First-principles data

BaHfAs2O8 (space group P-3m1) was studied in MACE-MPA-0+D3(BJ) (machine-learned potential), where its lowest q = 0 optical phonon frequency ν_opt (minus sign if imaginary) equals -68.84 cm-1.
Within SevenNet-0 (machine-learned potential), Rh₃NiAl₄ (space group P4/mmm, #123) is found to have a lowest q = 0 optical phonon frequency ν_opt (minus sign if imaginary) of 68.52 cm-1.
Hf₇Te (space group Fm3̄m, #225) was studied in PBEsol, where its lowest q = 0 optical phonon frequency ν_opt (minus sign if imaginary) equals 59.52 cm-1.
InAl₂As₂Sb (space group Cm, #8) was studied in PET-OMAD-S (machine-learned potential), where its lowest q = 0 optical phonon frequency ν_opt (minus sign if imaginary) equals 56.01 cm-1.
Within PET-OMat-S (machine-learned potential), Co₆TaSi₄ (space group P6̄m2, #187) is found to have a lowest q = 0 optical phonon frequency ν_opt (minus sign if imaginary) of 69.78 cm-1.
Ca₈BiPTe₄Br₂ (space group C222, #21) was studied in PET-OMat-S (machine-learned potential), where its lowest q = 0 optical phonon frequency ν_opt (minus sign if imaginary) equals 50.26 cm-1.
Ti₇Si₄ (space group R3̄m, #166) was studied in MACE-MPA-0 (machine-learned potential), where its lowest q = 0 optical phonon frequency ν_opt (minus sign if imaginary) equals -74.53 cm-1.
Within PET-MAD-S 1.6 (machine-learned potential), Ba₂Ca₂SbBiSe (space group I4mm, #107) is found to have a lowest q = 0 optical phonon frequency ν_opt (minus sign if imaginary) of 37.70 cm-1.